First-principles data

When C$_{18}$H$_{8}$N$_{4}$S$_{2}$ [C2/m] (pressurized to 1 GPa) is calculated with PBEsol+D3(BJ), the computed band gap is 0.32 eV. We ran HSE on Cd$_{8}$SeTe$_{7}$ [Pmm2] and found that its formation energy is -0.62 eV per atom. We ran r²SCAN on rock-salt ScN [Fm-3m] (+1.5% biaxial strain in the (110) plane, other dimensions held) and found that its computed band gap is 0.32 eV. Measurements on unstrained ScN (Fm-3m) find a band gap of 0.9 eV. We ran r2SCAN+D3(BJ) on C$_{18}$H$_{14}$O$_{2}$S$_{2}$ [P-1] (pressurized to 1 GPa) and found that its longest distance from S to its first shell of neighbours is 1.732 Å and its change in volume is -6.360 %. When Sc$_{6}$CrIr$_{5}$ [Immm] (pressurized to 1.5 GPa) is calculated with r²SCAN, the computed band gap is 0.00 eV. We ran GFN1-xTB (tight binding) on SnGe$_{5}$ [P2$_{1}$/m] ((001) biaxial strain, ε = +1.5%) and found that its energy relative to the unstrained cell is 4.027 meV/atom and its mean in-plane stress, positive in tension is 1.703 GPa. We ran HSE on Ga2Se2Te [I41md] (+1.5% biaxial strain in the (001) plane) and found that its strain normal to the (001) plane is -0.791 %. When C$_{13}$H$_{11}$Br$_{2}$N$_{2}$Sb [Cm] (under biaxial strain of +2% in the (001) plane, other dimensions fixed) is calculated with DD-r2SCANH, the computed smallest direct gap is 4.359 eV. When Li$_{5}$NBr$_{2}$ [Immm] ((001) biaxial strain, ε = -1.5%) is calculated with HSE, the computed smallest direct gap is 3.635 eV, the energy relative to the unstrained cell is 2.045 meV/atom and the mean in-plane stress, positive in tension is -1.186 GPa. When Pt2S2SeTe [P21/m] (at 1 GPa) is calculated with rSCAN, the computed band gap is 0.00 eV. When Pd2PtZn2O8 [C2/m] is calculated with TASK, the onset of strong absorption (10 per μm) is 2.100 eV, the reflectance at 589 nm is 29.33 %, the refractive index at 589 nm is 3.288, the extinction coefficient at 589 nm is 0.474, the refractive index at 193 nm is 1.193 and the extinction coefficient at 193 nm is 1.792. We ran PET-OMat-S (machine-learned potential) on ScMnTiSi2 [C2/m] and found that its lowest optical phonon at the zone centre (negative if imaginary) is 117.6 cm⁻¹. When CuInSnO4 [Imma] is calculated with r²SCAN, the volume is 13.0 Å³ per atom. We ran PET-OMat-S (machine-learned potential) on PtAl$_{4}$Ga [P4/mmm] and found that its elastic constant C44 is 56.39 GPa, its Poisson's ratio (Hill average) is 0.288, its longitudinal speed of sound in a polycrystal is 5.037 km/s, its transverse speed of sound in a polycrystal is 2.746 km/s and its elastic Debye temperature is 348.1 K. When Rb$_{2}$TiBr$_{4}$I$_{2}$ [C2/m] is calculated with PET-OMat-S (machine-learned potential), the volume is 38.8 Å³ per atom. We ran LDA on CrZn12 [Im-3] (on the lattice of CrAl12) and found that its density of states within about 0.4 eV of the Fermi level is 0.420 states/eV per atom, its spin polarisation near the Fermi level is 0.91 % and its largest spin moment on one atom is 2.844 μB. We ran rev-vdW-DF2 on In2AlGa3Se6 [P-1] (P-1 order with 20% unlike pairs) and found that its energy relative to the Cm order is 7.174 meV/atom. We ran GGA-PBEsol on Ta2Ru4NiPt [P4/mmm] and found that its density of states within about 0.2 eV of the Fermi level is 0.841 states/eV per atom. We ran r²SCAN on ferrous pyrophosphate (Fe$_{2}$P$_{2}$O$_{7}$) [P2$_{1}$/c] (remark: doubtful: it includes the strain energy of another functional's geometry) and found that its formation energy is -2.10 eV per atom. We ran PET-OMat-S (machine-learned potential) on FeAg8 [I4/mmm] and found that its shear modulus (Hill average) is 21.13 GPa, its Young's modulus (Hill average) is 58.54 GPa, its elastic constant C11 is 120.8 GPa, its elastic constant C12 is 55.08 GPa, its elastic constant C13 is 79.25 GPa and its elastic constant C33 is 96.09 GPa. When MnBiO4 [I41/amd] (spins up-up-down-down) is calculated with r²SCAN, the net magnetic moment is 0.00 μB per atom. We ran rVV10 on Sn$_{6}$H$_{16}$O$_{4}$P$_{2}$ [P-1] and found that its formation energy is -0.20 eV per atom. When Nb$_{4}$In$_{3}$ [I4/mmm] is calculated with r²SCAN, the density of states within about 0.2 eV of the Fermi level is 0.564 states/eV per atom. When V$_{2}$Ir [I4/mmm] is calculated with HSE, the lowest optical phonon at the zone centre (negative if imaginary) is 188.2 cm⁻¹.